Simulation summary

Calculations on the V$_\text{Hf}^{0}$ defect (site 2 of 2) in Hf$_{2}$ZrTiO$_{8}$ [Pm] (24-atom cell, from the pure elements) with MACE-MPA-0 (machine-learned potential) yield a defect formation energy of 13.3 eV.
With HSEsol, we obtain for a (0 1 0) slab of brannerite-type CdV$_{2}$O$_{6}$ (7.1 Å film) a calculated E$_{g}$ of 3.6 eV.
With r²SCAN, we obtain for the (100) surface of YCo2Ge2 [I4/mmm] (7.8 Å film) (remark: doubtful: it includes the strain energy of another functional's geometry) a surface energy γ of 2.0 J/m².
Calculations on the (100) surface of NbWSi4 [C2/m] (16.0 Å film) with PBEsol yield a mean nearest-neighbour distance of 2.583 angstrom, a height difference between the highest and lowest nuclei in the film of 14.37 angstrom and a shortest nearest-neighbor distance of 2.527 angstrom.
With PBE, we obtain for Ti$_{2}$NBr [P$\bar{6}$m2] a V/N of 14 Å3/atom.
With HSE06@PBE, we obtain for a (0 1 0) slab of ordered Sn$_{0.5}$Ge$_{0.5}$O$_{2}$ [Cmmm] (13.1 Å film) a calculated E$_{g}$ of 2.5 eV.
Calculations on a (11$\bar{2}$0) slab of BaSi$_{2}$ [P6/mmm] (10.2 Å film) with PBE (remark: doubtful: it includes the strain energy of another functional's geometry) yield a surface energy γ of 0.2 J/m².
With PBEsol, we obtain for C substituting for N (site 5 of 8) in In3Ga2Al3N8 [Pm] (6.25% C) (remark: doubtful: the moment doesn't fit the electron count, so bands are partly filled on this k-mesh) a net spin magnetic moment per cell of 0.730 μ_B and a largest single-site spin moment (m$_{max}$) of 0.196 μ_B.
Calculations on Li$_{4}$AlGa$_{3}$O$_{8}$ [C2] with PBE yield a ρ$_{calc}$ of 3.573 g cm⁻³, a mean nearest-neighbour distance of 1.858 angstrom, a unit cell dimension a of 7.563 angstrom, a cell parameter along the b axis of 7.523 angstrom, a c-axis lattice parameter of 6.402 angstrom and a β angle of the conventional unit cell of 90.18 deg.
Calculations on a free-standing 2D crystal of Bi$_{3}$SbTe$_{6}$ [Pm] (2 layers) with HSE06@PBE yield an E$_{vac}$ − E$_{CBM}$ of 4.2 eV.
Calculations on a (111)-oriented film of Pt$_{3}$Zn (about 9 Å thick, with Al for the outermost Zn) with PBEsol yield a mean nearest-neighbour distance of 2.694 angstrom, a thickness d from the bottommost to the topmost atom of 6.643 angstrom and a separation between a replacement atom and the closest atom in the rest of the thin film of 2.687 angstrom.
With PET-OMat-S (machine-learned potential), we obtain for rocksalt ScN a ΔE$_{f}$ of -2.0 eV per atom. Measurements on it find a formation enthalpy of -297.9 kJ/mol (NaCl type, 298 K).
Calculations on the (0001) surface of Ag [R-3m] (7.1 Å film) with EAM (force field) yield a surface energy γ of 0.6 J/m². As measured, Ag (Fm-3m) has a mean surface energy of 1.14 J/m² (crystal-vapour).
With PBE, we obtain for BeAgGaS$_{3}$ [P$\bar{1}$] (remark: doubtful: it includes the strain energy of another functional's geometry) a ΔE$_{f}$ of -0.5 eV per atom.
With PBEsol, we obtain for monoclinic Al4As2GaInP4 [C2, no. 5] a mean high-frequency relative permittivity of 9.656 and a n$_{∞}$ (orientational average) of 3.107.
Calculations on a (1 0 0) slab of CoCuAl$_{2}$ [Pmn2$_{1}$] (8.2 Å film) with PBEsol yield a surface energy γ of 1.6 J/m².